DFT results

* B2 ScPt [Pm$\bar{3}$m, cubic], (2 1 1) facet: PBEsol surface formation energy 1.49 J/m2
* Ti3V2Si3 [P63/mcm], (10-11) surface: r²SCAN surface formation energy 2.53 J/m2
* Ti$_5$Si$_2$C$_3$ MAX phase, (01$\bar{1}$2) facet: r²SCAN surface formation energy 2.01 J/m2
* orthorhombic magnesium iron gallium oxide (MgFeGaO$_4$) [Imma, orthorhombic], (1 1 0) facet: r²SCAN surface formation energy 1.27 J/m2
* boron subarsenide (B$_6$As), (0001) facet: r2SCAN+rVV10 (remark: may be polar) surface formation energy 3.10 J/m2
* SrZnBi2 [I4/mmm], (102) surface: r²SCAN surface formation energy 0.46 J/m2
* HgGeSe [P21/m], (10-1) surface: r2SCAN+rVV10 surface formation energy 0.38 J/m2
* tetragonal ordered Mg$_{0.2}$Cd$_{0.8}$S [I$\bar{4}$, tetragonal], (3 1 0) facet: r²SCAN surface formation energy 0.66 J/m2